Computed values

Mg2Ir3Ga (R-3m), on the lattice of Mg2Co3Ga by HSE -> calculated band gap 0.00 eV
PdPtNi6 (No. 187), treated as non-magnetic by WC -> calculated band gap 0.00 eV
Pd3InSn2 (P-6m2) by LDA -> calculated band gap 0.00 eV
Tl6WO12 (No. 148), [11-20]–[0001] shear strain: +2.25% by HSE -> calculated band gap 1.35 eV
Ba2Bi2O5 (No. 14) by HSE -> calculated band gap 2.94 eV
HfV2SnS8 (No. 10), FM ordering by HSE06+D3(BJ) -> calculated band gap 0.00 eV
WRu2Pt (No. 38), -3% isotropic strain within the (001) plane by mBEEF -> calculated band gap 0.00 eV
Sn2MnTe4 (No. 12), spin spiral, turn angle 120° by LDA -> calculated band gap 0.00 eV
ordered AgZnAl0.5Ga0.5Se3 (No. 1), uniaxially strained by -4.5% along [010], zero transverse strain by HSE -> calculated band gap 1.40 eV
ordered RbNaCuSb0.5P0.5 (No. 6) by B1WC -> calculated band gap 1.02 eV
CClF3 (Cmc21), at 1.5 GPa by DD-r²SCANH -> calculated band gap 12.11 eV
ordered SrCaMg0.5Cd0.5P2 (No. 8), uniaxial [100] strain of +2% by evGW0@PBEsol -> calculated band gap 2.02 eV
MnCr2Co5 (No. 65) by r²SCAN+rVV10 -> calculated band gap 0.00 eV
PtPd2Zn6 (No. 12), -0.75% isotropic strain within the (001) plane by HSE -> calculated band gap 0.00 eV
HCl (hydrogen chloride) (No. 225), at a pressure of 1.5 GPa by HSE12 -> calculated band gap 0.00 eV
YScSe2O6F2 (Pm), +1.6% biaxial strain in the (010) plane, other dimensions held by HSE -> calculated band gap 5.33 eV
NbMoS4 (No. 160), at a pressure of 3 GPa by GFN1-xTB (tight binding) -> calculated band gap 0.00 eV
MoIrCuAl5 (P3m1) by HSE -> calculated band gap 0.00 eV
Pb3Ge2Sn (No. 119), -0.75% isotropic strain within the (001) plane by HSE -> calculated band gap 0.00 eV
AgYF4 (No. 123), at the lattice parameters of AgSbF4 by vdW-DF-C09 -> calculated band gap 2.62 eV
ordered Mo0.25W0.75S1.75Te0.25 (No. 156) by HSE06+D3(BJ) -> calculated band gap 0.75 eV
ordered Hf0.25Zr0.5Ti0.25S2 (No. 21) by HSEsol -> calculated band gap 0.57 eV
Bi6GeTe3Se2 (C2/m) by HISS -> calculated band gap 0.00 eV
NaGaTe2 (No. 166) by GGA-PBEsol -> calculated band gap 0.00 eV
MgCu2Ga (No. 119) by SCAN -> calculated band gap 0.00 eV
C12H12Cl4CuN2 (No. 2) by DD-RSH-CAM -> calculated band gap 3.82 eV
B3Sb2As (No. 156) by HSE12 -> calculated band gap 1.50 eV
Sr2PtCd (No. 160) by r²SCAN+SOC -> calculated band gap 0.00 eV
ordered Ge0.2Sn0.8S1.4Se0.6 (No. 156) by GW (G0W0 from HSE06) -> calculated band gap 1.08 eV
PdGeF6 (No. 166) by HSE -> calculated band gap 2.95 eV
Cu4Cd2Ge2SeSTe6 (Cm), +3% biaxial strain in the (001) plane by HSE -> calculated band gap 0.62 eV
rock-salt tin(II) telluride, uniaxial [111] strain of +1.5% by mBJ (remark: doubtful: the gap is so narrow that the bands may be crossed or inverted) -> calculated band gap 0.11 eV; vs observed: unstrained SnTe (Fm-3m): band gap 0.3 eV (0 K)